formula & space group & case & functional & remark & result & observed \\
\hline
triclinic Sn$_{6}$CGe$_{5}$ & P1 & bismuth-for-tin substitution (site 6 of 6), substitution level 1/12 & DFT (LDA) & - & electronic density of states near the Fermi level (within about 0.4 eV) 0.213 states/eV per atom & - \\
cubic Np$_{4}$SO$_{3}$ & Pm$\bar{3}$m & - & DFT-PBEsol & doubtful & electronic density of states near the Fermi level (within about 0.4 eV) 2.064 states/eV per atom; spin polarization P close to the Fermi level 74.47 % & - \\
CoAu2Cu3Sn6 & P3m1 & neutral Cu vacancy (next to 1 Au, 1 Cu and 6 Sn), 36-atom cell & HISS & - & electronic density of states near the Fermi level (within about 0.4 eV) 0.332 states/eV per atom & - \\
cubic manganese diantimonide & Pa$\bar{3}$ & (111)-oriented surface, film thickness 3.7 Å & DFT-HSE06 & - & electronic density of states near the Fermi level (within about 0.4 eV) 0.322 states/eV per atom; spin polarization P close to the Fermi level -11.13 %; largest atomic spin magnetic moment 3.954 Bohr magnetons & - \\
TiPt3S8 & P-3m1 & - & rVV10 & - & electronic density of states near the Fermi level (within about 0.4 eV) 0.213 states/eV per atom & - \\
cubic V$_{6}$RhGa & Pm$\bar{3}$ & neutral gallium-site vacancy, periodic cell with 32 atoms & DFT-PBEsol & - & electronic density of states near the Fermi level (within about 0.4 eV) 1.127 states/eV per atom & - \\
tetragonal MgY$_{2}$Pd$_{3}$Al$_{4}$ & P$\bar{4}$m2 & neutral aluminum-site vacancy (site 1 of 3), periodic cell with 30 atoms & DFT-PBEsol & - & electronic density of states near the Fermi level (within about 0.4 eV) 0.559 states/eV per atom & - \\
hexagonal titanium monosulfide & P$\bar{6}$m2 & - & DFT-r2SCAN & - & electronic density of states near the Fermi level (within about 0.4 eV) 0.274 states/eV per atom & - \\
CdMo11Ir4 & I41/amd & far pair & HSEsol & - & electronic density of states near the Fermi level (within about 0.4 eV) 0.822 states/eV per atom & - \\
V2Ta3Nb2C7 & R3m & - & DFT (LDA) & - & electronic density of states near the Fermi level (within about 0.4 eV) 0.405 states/eV per atom & - \\
monoclinic LaZn$_{4}$Ga$_{2}$ & P2/m & - & DFT-HSE06 & - & electronic density of states near the Fermi level (within about 0.4 eV) 0.268 states/eV per atom & - \\
rhombohedral Sc$_{4}$RhPdGa$_{2}$ & R$\bar{3}$m & tungsten-for-scandium substitution (next to 4 Ga, 3 Pd and 1 Rh), substitution level 1/16 & DFT-r2SCAN & - & electronic density of states near the Fermi level (within about 0.4 eV) 0.561 states/eV per atom & - \\
monoclinic Hf$_{2}$V$_{2}$C$_{3}$ & C2/m & zirconium-for-hafnium substitution, substitution level 1/10 & HSEsol & - & electronic density of states near the Fermi level (within about 0.4 eV) 0.282 states/eV per atom & - \\
tetragonal MnGaGe & P4/nmm & - & SOGGA11 & - & electronic density of states near the Fermi level (within about 0.4 eV) 0.619 states/eV per atom; spin polarization P close to the Fermi level -44.94 %; largest atomic spin magnetic moment 1.634 Bohr magnetons & ordered moment 1.66 μB (Cu2Sb type, for Mn, M(I) site) \\
Ti$_{2}$SiAsTe$_{2}$ & - & isolated sheet & BEEF-vdW & - & electronic density of states near the Fermi level (within about 0.4 eV) 0.366 states/eV per atom & - \\
La2Rh3Hg & R-3m & - & OFR2 & - & electronic density of states near the Fermi level (within about 0.4 eV) 0.652 states/eV per atom & - \\
Co5PdNi6 & Cmmm & - & DFT-HSE06 & - & electronic density of states near the Fermi level (within about 0.4 eV) 0.299 states/eV per atom; spin polarization P close to the Fermi level -34.23 %; largest atomic spin magnetic moment 2.232 Bohr magnetons & - \\
tetragonal La$_{4}$YCu$_{5}$ & P4/mmm & potassium-for-lanthanum substitution (14-fold site), with 25% potassium & DFT-PBEsol & - & electronic density of states near the Fermi level (within about 0.4 eV) 0.912 states/eV per atom & - \\
tetragonal NbMnPt$_{14}$ & P4/mmm & neutral platinum-site vacancy (site 5 of 5), periodic cell with 32 atoms & HISS & - & electronic density of states near the Fermi level (within about 0.4 eV) 0.528 states/eV per atom; spin polarization P close to the Fermi level -18.05 %; largest atomic spin magnetic moment 4.457 Bohr magnetons & - \\
tetragonal La$_{2}$Sb & P4/nmm & - & TPSS & - & electronic density of states near the Fermi level (within about 0.4 eV) 1.177 states/eV per atom & - \\
B33 HfPt & Cmcm & neutral Hf vacancy, 24-atom cell & DFT-r2SCAN & - & electronic density of states near the Fermi level (within about 0.4 eV) 0.534 states/eV per atom & - \\
hexagonal Y$_{2}$Ni$_{3}$Cu & P6$_{3}$/mmc & neutral copper antisite on the yttrium site, periodic cell with 36 atoms & DFT-PBEsol & - & electronic density of states near the Fermi level (within about 0.4 eV) 0.618 states/eV per atom & - \\
tetragonal Ti$_{3}$Pd$_{5}$ & P4/mmm & - & OFR2 & - & electronic density of states near the Fermi level (within about 0.4 eV) 0.718 states/eV per atom & - \\
tetragonal VRuNiGa & I$\bar{4}$m2 & iron-for-nickel substitution, substitution level 1/8 & WC & - & electronic density of states near the Fermi level (within about 0.4 eV) 0.789 states/eV per atom; spin polarization P close to the Fermi level -4.08 %; net spin magnetization integrated over the cell 0.564 Bohr magnetons; largest atomic spin magnetic moment 1.460 Bohr magnetons & - \\